Computed values

* Zn8YCs in C2/m: PBE electronic density of states near the Fermi level (within about 0.2 eV) 0.410 states/eV per atom
* LaLi4Rb in P6/mmm, -2% [0001] uniaxial strain: PBE electronic density of states near the Fermi level (within about 0.2 eV) 0.881 states/eV per atom
* Cd4SSeTe2 in P2/m: PW91 electronic density of states near the Fermi level (within about 0.2 eV) 0.270 states/eV per atom
* WN in P63/mmc: r2SCAN electronic density of states near the Fermi level (within about 0.2 eV) 0.389 states/eV per atom, ⟨vF⟩ 8.295 10⁵ m/s
* TaSi2 in Fddd: r2SCAN electronic density of states near the Fermi level (within about 0.2 eV) 0.234 states/eV per atom
* TiFeAs in P-62m: PBEsol electronic density of states near the Fermi level (within about 0.2 eV) 0.642 states/eV per atom, near-EF spin polarization -24.87 %, max. atomic spin moment ms 1.299 Bohr magnetons
* NbTaTiN3 in P3m1: r2SCAN electronic density of states near the Fermi level (within about 0.2 eV) 0.401 states/eV per atom
* PbSi3 in P-4m2: PBE electronic density of states near the Fermi level (within about 0.2 eV) 0.041 states/eV per atom
* Re2S3Se in P3m1: LDA electronic density of states near the Fermi level (within about 0.2 eV) 0.823 states/eV per atom, max. atomic spin moment ms 0.000 Bohr magnetons
* ZnNi in P4/mmm, with the lattice vectors of PdZn: PBEsol electronic density of states near the Fermi level (within about 0.2 eV) 0.383 states/eV per atom, ⟨vF⟩ 6.158 10⁵ m/s, max. atomic spin moment ms 0.000 Bohr magnetons
* WReS2Se2 in P3m1: PBE+D3(BJ) electronic density of states near the Fermi level (within about 0.2 eV) 0.500 states/eV per atom
* PdPb2 in I4/mmm: rev-vdW-DF2 electronic density of states near the Fermi level (within about 0.2 eV) 0.601 states/eV per atom, ⟨vF⟩ 7.491 10⁵ m/s
* Ni2Pt3Fe5 in P4/mmm, -3% (100) biaxial strain: PBEsol electronic density of states near the Fermi level (within about 0.2 eV) 0.811 states/eV per atom, near-EF spin polarization -47.96 %, max. atomic spin moment ms 2.723 Bohr magnetons, direction-averaged in-plane stress σip (positive for tension) -14.43 GPa
* NbTiCSi in R3m, under 5 GPa: PBE electronic density of states near the Fermi level (within about 0.2 eV) 0.597 states/eV per atom, ⟨vF⟩ 4.158 10⁵ m/s
* VLaNaO4 in I4mm, under +3.6% shear between [001] and [100]: vdW-DF-C09 electronic density of states near the Fermi level (within about 0.2 eV) 0.494 states/eV per atom, near-EF spin polarization 86.30 %, max. atomic spin moment ms 0.662 Bohr magnetons
* K2CoPtF6 in P4/mmm: PBEsol (remark: doubtful: a missing or small moment may come from starting with too little spin, or none) electronic density of states near the Fermi level (within about 0.2 eV) 0.714 states/eV per atom, near-EF spin polarization -74.04 %
* TaGe2 in I4/mmm, +1% [100] uniaxial strain: rev-vdW-DF2 electronic density of states near the Fermi level (within about 0.2 eV) 0.291 states/eV per atom, ⟨vF⟩ 7.713 10⁵ m/s, E_strain 0.967 meV/atom, uniaxial stress (tension positive) 1.753 GPa
* Ni2Pd2GeSi in P-6m2: PBE electronic density of states near the Fermi level (within about 0.2 eV) 0.556 states/eV per atom
* Ta4C5 in I4/m, +2% (001) biaxial strain, out-of-plane dimension fixed: LDA electronic density of states near the Fermi level (within about 0.2 eV) 0.367 states/eV per atom
* Sn3Si2Ge5 in R3m, +1.6% [0001] uniaxial strain: PBE electronic density of states near the Fermi level (within about 0.2 eV) 0.075 states/eV per atom, E_strain 2.107 meV/atom, uniaxial stress (tension positive) 1.577 GPa
* NiCoSi2 in Pmm2, under +3% shear between [001] and [010]: PBE electronic density of states near the Fermi level (within about 0.2 eV) 0.373 states/eV per atom, ⟨vF⟩ 3.907 10⁵ m/s, near-EF spin polarization -30.31 %, max. atomic spin moment ms 0.350 Bohr magnetons, E_strain 4.378 meV/atom, τ_shear 4.046 GPa
* Sn2N in I41/amd: PBEsol electronic density of states near the Fermi level (within about 0.2 eV) 0.417 states/eV per atom
* ZrHfSe4 in R-3m: PBE electronic density of states near the Fermi level (within about 0.2 eV) 0.288 states/eV per atom
* Cu2Ag2PCl in P4mm: PBEsol electronic density of states near the Fermi level (within about 0.2 eV) 0.146 states/eV per atom
* Pb4C3Ge in P-4m2: revPBE+D3(BJ) (remark: doubtful) electronic density of states near the Fermi level (within about 0.2 eV) 0.191 states/eV per atom
* PdCo3 in C2/m, +1.5% (001) biaxial strain: WC electronic density of states near the Fermi level (within about 0.2 eV) 0.996 states/eV per atom, near-EF spin polarization -71.07 %, max. atomic spin moment ms 1.791 Bohr magnetons
* PbTaNb2O6 in Amm2: LDA electronic density of states near the Fermi level (within about 0.2 eV) 0.273 states/eV per atom
* TiTaSi2 in Immm, +3% biaxial strain in the (010) plane, other dimensions held: PBE electronic density of states near the Fermi level (within about 0.2 eV) 0.540 states/eV per atom, ⟨vF⟩ 5.184 10⁵ m/s, E_strain 34.15 meV/atom, direction-averaged in-plane stress σip (positive for tension) 11.20 GPa
* In2PBi in P3m1: PBE electronic density of states near the Fermi level (within about 0.2 eV) 0.140 states/eV per atom, ⟨vF⟩ 3.305 10⁵ m/s
* CoSi in P63/mmc: PBE electronic density of states near the Fermi level (within about 0.2 eV) 0.893 states/eV per atom, energy difference ΔE with respect to the P213 phase 675.7 meV/atom
* Ag2CuSn in P-6m2: r2SCAN (remark: doubtful) electronic density of states near the Fermi level (within about 0.2 eV) 0.325 states/eV per atom
* ZnPdAu3Co3 in P4mm: PBEsol electronic density of states near the Fermi level (within about 0.2 eV) 1.044 states/eV per atom, near-EF spin polarization -73.47 %, max. atomic spin moment ms 1.841 Bohr magnetons